DFT results

| crystal | space group | system | theory | nearest-neighbor As-Se distance (charge state 0) [angstrom] | As off-site displacement, q = 0 [angstrom] | nearest-neighbor As-Se distance (charge state -1) [angstrom] | As off-site displacement, q = -1 [angstrom] |
|---|---|---|---|---|---|---|---|
| ordered Mg$_{0.5}$Zn$_{0.5}$Se | P$\bar{4}$m2 | arsenic at the magnesium position, alloy with ordered site occupancies | r2SCAN+rVV10 | 2.58 | 0.70 | 2.57 | 0.91 |